Computed values

Calculations on Fe7GaN2 [P4/mmm] with SCAN yield a theoretical bandgap energy of 0.00 eV.

Calculations on tetragonal FeTa7 [I4/mmm, #139] with PET-OMat-S (machine-learned potential) yield a Voigt–Reuss–Hill shear modulus of 47.87 GPa, a VRH Young's modulus of 132.7 GPa, an elastic modulus C11 of 255.3 GPa, an elastic modulus C12 of 169.7 GPa, an elastic modulus C13 of 156.8 GPa and an elastic modulus C33 of 261.9 GPa.

With PET-OMAD-S (machine-learned potential), we obtain for CGaMo2 MAX phase [P6_3/mmc, #194] (+2.25% shear, axes [1-100] and [11-20]) a ΔE vs. the undeformed cell of 1.443 meV per atom and a τ of 1.566 GPa.

Calculations on trigonal CrCsO6S [P312, #149] with PBEsol+DMFT yield a long-time d-shell moment in the paramagnet (maximum over sites) of 1.078 μ_B, a largest instantaneous d-shell moment m_inst of 1.868 μ_B and a quasiparticle mass enhancement of 3.538.

Calculations on orthorhombic Au4BaSe3 [Cmcm, #63] with GGA-PBEsol yield a mean atomic volume of 23.0 A^3/atom.

Calculations on V2Ru [I4/mmm] with HSE12s (remark: without LO-TO splitting) yield an ω_max(Γ) of 406 1/cm.

Calculations on tetragonal CHf4N [I4_1md, #109] with r²SCAN yield a mean atomic volume of 15.8 A^3/atom.

Calculations on monoclinic Al7Nb2Ni2Ta [Cm, #8] (ε = +3% along [010], all other strain components zero) with r²SCAN yield an average DOS within approximately ±0.4 eV of the Fermi level of 0.599 states/eV per atom, a ΔE vs. the undeformed cell of 11.62 meV per atom and a longitudinal stress in uniaxial tension (+) or compression (−) of 8.181 GPa.